Task: estimate the r2SCAN result for rhombohedral Ac2PbTe (R-3m, No. 166).
Answer: magnetic moment 0.00 μB/atom

Q: What does r2SCAN+rVV10 give for tetragonal CuKrI (P4/nmm, No. 129)?
A: The frequency of the lowest Γ-point optical mode is -25 cm^-1 and the highest phonon frequency at Γ with the non-analytical term correction is 165 cm^-1.

When WS2 (P63/mmc) is measured, the density is 7.5 g/cm³ (hexagonal, 298 K) and the cohesive energy is 5.78 eV per atom.
Task: estimate the r2SCAN+rVV10 result for tungstenite (WS2) (P63/mmc, No. 194).
Answer: volumetric mass density 7.58 g/cm3, signed distance to the hull of all other phases (positive above) -916 meV per atom and cohesive energy 5.77 eV per atom

Q: What does golden-rule ionisation rates on PBE orbitals with energies matched to HSE06 give for a 1.5 µm layer of doped (1 × 10¹⁵/cm³) Ga2AsP?
A: The electron impact ionization threshold is 3.38 eV.